Simulation summary

Within HSE, a pair made of a calcium substitutional on gallium and a hafnium substitutional on gallium in beta-gallium sesquioxide (charge +1, spin 1/2, on the Ga site with 6 O at a mean 2.00 Å and the Ga site with 6 O at a mean 2.00 Å, about C1 symmetry, nucleus: Ga with 4 O at 1.80 to 1.91 Å, 1.91 Å from the atom with the most spin) (remark: the isotropic part lacks core polarization) is found to have a ⁶⁹Ga principal hyperfine coupling constant (smallest in magnitude) of -69.5 MHz, a ⁶⁹Ga principal hyperfine coupling constant (second largest in magnitude) of -74.0 MHz and a ⁶⁹Ga principal hyperfine coupling constant (largest in magnitude) of -76.0 MHz.
Within HSE, a pair made of an arsenic substitutional on nitrogen and a lithium substitutional on gallium in gallium mononitride (charge +1, spin 1/2, about C1 symmetry, nucleus: Ga with 3 N at 1.91 to 1.94 Å and 1 As at 2.46 Å, 2.46 Å from the atom with the most spin) (remark: a lower, rearranged state exists; the isotropic part lacks core polarization) is found to have a ⁶⁹Ga principal hyperfine coupling constant (smallest in magnitude) of 21.2 MHz, a ⁶⁹Ga principal hyperfine coupling constant (second largest in magnitude) of 21.4 MHz and a ⁶⁹Ga principal hyperfine coupling constant (largest in magnitude) of 73.5 MHz.